DFT-HSE06 predicts that the (100) facet of H2V2O5 in C2/m, monoclinic (17.9 Å thick film) has a D(E) averaged from about 0.2 eV below to about 0.2 eV above EF of 0.106 states/eV per atom, a spin polarization around the Fermi energy of 100 % and a largest local spin magnetic moment μ_spin of 0.917 Bohr magnetons.
DFT-r2SCAN predicts that the (100) facet of Pd4Au5 in I4/mmm, tetragonal (17.0 Å thick film) has a D(E) averaged from about 0.2 eV below to about 0.2 eV above EF of 0.592 states/eV per atom.
r2SCAN-L predicts that Y3Se2 in R-3m, rhombohedral has a D(E) averaged from about 0.2 eV below to about 0.2 eV above EF of 0.880 states/eV per atom.
WC predicts that the (110) facet of Ca3Y in P4/nmm, tetragonal (8.0 Å thick film) has a D(E) averaged from about 0.2 eV below to about 0.2 eV above EF of 1.355 states/eV per atom.
MS-B86bl gives the (11-20) facet of SrLaPt2P2 in P-3m1, trigonal (8.3 Å thick film) a D(E) averaged from about 0.2 eV below to about 0.2 eV above EF of 0.593 states/eV per atom.
mBEEF predicts that the (100) surface of WMo2Al8 in C2/m (13.5 Å film) has a D(E) averaged from about 0.2 eV below to about 0.2 eV above EF of 0.409 states/eV per atom.
DFT-HSE06 predicts that a thin (110)-oriented layer of Zr2TiCu (approximately 11 Å thick, with Au on the outermost Cu sites) has a D(E) averaged from about 0.2 eV below to about 0.2 eV above EF of 0.752 states/eV per atom.
DFT-HSE06 predicts that the (100) facet of Mg2LaPt2 in I4/mmm, tetragonal (8.1 Å thick film) (remark: doubtful) has a D(E) averaged from about 0.2 eV below to about 0.2 eV above EF of 0.374 states/eV per atom.
DFT-HSE06 gives the (100) facet of CaCuSn in P4/nmm, tetragonal (6.7 Å thick film) (remark: doubtful) a D(E) averaged from about 0.2 eV below to about 0.2 eV above EF of 0.491 states/eV per atom.
SOGGA gives the (101) facet of ScCr2Ga4 in I4/mmm, tetragonal (11.8 Å thick film) (remark: doubtful) a D(E) averaged from about 0.2 eV below to about 0.2 eV above EF of 0.608 states/eV per atom, a spin polarization around the Fermi energy of -19.40 % and a largest local spin magnetic moment μ_spin of 2.941 Bohr magnetons.
DFT-r2SCAN predicts that the (100) facet of Ca4Mg in I4/m, tetragonal (9.6 Å thick film) has a D(E) averaged from about 0.2 eV below to about 0.2 eV above EF of 1.123 states/eV per atom.
DFT-PBEsol gives HfTi2Sb in Cmcm, orthorhombic a D(E) averaged from about 0.2 eV below to about 0.2 eV above EF of 0.746 states/eV per atom.
DFT-HSE06 gives a thin (10-10)-oriented layer of Y2RhGa3 (~14 Å thick, indexed on the ordered crystal's axes, outermost Ga replaced by In) a D(E) averaged from about 0.2 eV below to about 0.2 eV above EF of 0.335 states/eV per atom.
DFT-r2SCAN predicts that the (010) facet of Zr6C5O in C2/m, monoclinic (4.9 Å thick film) has a D(E) averaged from about 0.2 eV below to about 0.2 eV above EF of 0.494 states/eV per atom.
DFT-r2SCAN predicts that the (001) surface of Mg4YAg in Pmma (22.9 Å film) has a D(E) averaged from about 0.2 eV below to about 0.2 eV above EF of 0.552 states/eV per atom.
DFT-HSE06 predicts that CaZn in Pm-3m, cubic has a D(E) averaged from about 0.2 eV below to about 0.2 eV above EF of 0.535 states/eV per atom and an average Fermi velocity of 8.227 10⁵ m/s.
BEEF-vdW predicts that the (11-20) facet of Hf2S in P63/mmc, hexagonal (6.7 Å thick film) has a D(E) averaged from about 0.2 eV below to about 0.2 eV above EF of 0.741 states/eV per atom.
DFT (LDA) predicts that Nb3Rh7 in C2/m, monoclinic has a D(E) averaged from about 0.2 eV below to about 0.2 eV above EF of 0.718 states/eV per atom.
DFT-PBEsol gives the (100) facet of YCo2Ge2 in P4/nmm, tetragonal (4.0 Å thick film) (remark: doubtful) a D(E) averaged from about 0.2 eV below to about 0.2 eV above EF of 0.960 states/eV per atom.
DFT-r2SCAN gives a (010) film of AuSn4 (about 12 Å thick, with Ge for the outermost Sn) (remark: doubtful) a D(E) averaged from about 0.2 eV below to about 0.2 eV above EF of 0.449 states/eV per atom.
DFT-r2SCAN predicts that Au4In2Sb in R-3m (remark: doubtful: it relaxed to a cell whose proportions differ from the given one's by over 8%) has a D(E) averaged from about 0.2 eV below to about 0.2 eV above EF of 0.388 states/eV per atom.
DFT-HSE06 predicts that SrPt2In2 in C2/m, monoclinic has a D(E) averaged from about 0.2 eV below to about 0.2 eV above EF of 0.323 states/eV per atom.
OFR2 gives the (110) facet of YAgCu in I4mm, tetragonal (7.5 Å thick film) a D(E) averaged from about 0.2 eV below to about 0.2 eV above EF of 0.712 states/eV per atom.
DFT (LDA) predicts that the (100) facet of U2Ni2In in P4/mbm, tetragonal (11.2 Å thick film) (remark: doubtful) has a D(E) averaged from about 0.2 eV below to about 0.2 eV above EF of 2.289 states/eV per atom, a spin polarization around the Fermi energy of 32.31 % and a largest local spin magnetic moment μ_spin of 1.883 Bohr magnetons.